DFT results

At the RPBE//rev-vdW-DF2 level, the elementary step MoO2Br2* + * → MoOBr2* + O* on Mo(110) (remark: it probably has a faster way to split; further bonds break past the saddle) shows an activation barrier from the adsorbed reactant of 0.33 eV and an energy of the transition state relative to the gas-phase reactant of -2.97 eV.
According to rev-vdW-DF2, the reaction AlH(N(CH3)3)* → AlH* + N(CH3)3* on Al/Ir-terminated IrAl(110) (remark: this method missed its lab check; a bond is so stretched that an adsorbate may be little more than its pieces; the saddle has no imaginary mode on a rigid slab) has an activation barrier from the adsorbed reactant of 0.84 eV.
According to rev-vdW-DF2, the elementary step CH2CH* + * → CH2C* + H* on Cu(111) (remark: this method missed its lab check) has an activation barrier from the adsorbed reactant of 0.95 eV.
At the rev-vdW-DF2 level, dissociation of adsorbed SiH2OH into SiHOH* and H* on Si-terminated t-MoSi2(112) (tetragonal) (remark: this method missed its lab check; the barrier may be too low, as DFT didn't follow the whole path) shows an activation barrier from the adsorbed reactant of 0.68 eV.
At the rev-vdW-DF2 level, the reaction Al(CH3CH(CH2)CH3)2(EtCp)* → Al(CH3CH(CH2)CH3)2* + (EtCp)* on Al/Co-terminated CoAl(110) (remark: this method missed its lab check; the program warned about an electronic state) shows an activation barrier from the adsorbed reactant of 0.54 eV.
At the optB88-vdW//rev-vdW-DF2 level, the surface reaction CH2C(C)CH_ads → CH2CC_ads + CH_ads over Ru(10-11) (remark: the same calculation in rev-vdW-DF2 missed its lab check) shows an activation barrier from the adsorbed reactant of 0.68 eV.
At the rev-vdW-DF2 level, the reaction SiFN(CH3)2* → SiN(CH3)2* + F* on Si-terminated C54-TiSi2(111) (remark: this method missed its lab check) shows an activation barrier from the adsorbed reactant of 0.82 eV.
According to rev-vdW-DF2, the reaction N2* → 2 N* on Rh(111) (remark: this method missed its lab check) has an activation barrier from the adsorbed reactant of 2.19 eV and an energy of the transition state relative to the gas-phase reactant of 1.55 eV.
At the RPBE//rev-vdW-DF2 level, the reaction Al(hfac)Cl2* → Al(hfac)Cl* + Cl* on Al-terminated θ-CuAl2(001) (hfac: hexafluoroacetylacetonate) shows an activation barrier from the adsorbed reactant of 0.41 eV and an energy of the transition state relative to the gas-phase reactant of -0.37 eV.
According to optB88-vdW//rev-vdW-DF2, Ir(CF3C(O)CC(CF3)O)(CO)2* → Ir(CO)2* + CF3C(O)CC(CF3)O* on Ir(211) (remark: the same calculation in rev-vdW-DF2 missed its lab check) has an activation barrier from the adsorbed reactant of 0.06 eV.
At the rev-vdW-DF2 level, bond scission in MoO(H2O)(NH)* to give MoO(NH)* and H2O* on a β-Mo2N(001) slab terminated by Mo and N atoms (remark: this method missed its lab check) shows an activation barrier from the adsorbed reactant of 0.63 eV.
At the r2SCAN+rVV10//rev-vdW-DF2 level, the reaction CH3CH2CH2CH* → CH3CH2CH2C* + H* on Al/Sc-terminated Al3Sc(111) (remark: the same calculation in rev-vdW-DF2 missed its lab check) shows an activation barrier from the adsorbed reactant of 1.36 eV.
According to RPBE//rev-vdW-DF2, the reaction Ta(CH3)F4* → TaF4* + CH3* on Al-terminated Al3Ta(110) has an activation barrier from the adsorbed reactant of 0.19 eV.
According to RPBE//rev-vdW-DF2, the reaction SiF2I2* → SiF2I* + I* on Ni/Si-terminated NiSi(111) (remark: the reactant is unbound in this method, so this means little) has an activation barrier from the adsorbed reactant of 0.35 eV.
At the optB88-vdW//rev-vdW-DF2 level, the reaction Al(N(CH3)2)Cl* → AlCl* + N(CH3)2* on Al-terminated Al3Ti(110) (remark: the same calculation in rev-vdW-DF2 missed its lab check) shows an activation barrier from the adsorbed reactant of 0.98 eV.
According to RPBE//rev-vdW-DF2, the reaction Al(Cp)* → Al* + (Cp)* on Al/Ni-terminated NiAl(110) has an activation barrier from the adsorbed reactant of 2.25 eV and an energy of the transition state relative to the gas-phase reactant of 0.54 eV.
At the rev-vdW-DF2 level, the reaction CH3O* → HCHO* + H* on Al-terminated γ-TiAl(110) (remark: this method missed its lab check) shows an activation barrier from the adsorbed reactant of 1.39 eV.
At the RPBE//rev-vdW-DF2 level, *SiHF → *SiH + *F on NiSi2(111) (Si-terminated) shows an activation barrier from the adsorbed reactant of 0.75 eV.
At the r2SCAN+rVV10//rev-vdW-DF2 level, the elementary step SiI3* → SiI2* + I* on the Ru/Si-terminated (110) surface of RuSi in the CsCl structure type (remark: the same calculation in rev-vdW-DF2 missed its lab check) shows an activation barrier from the adsorbed reactant of 0.33 eV.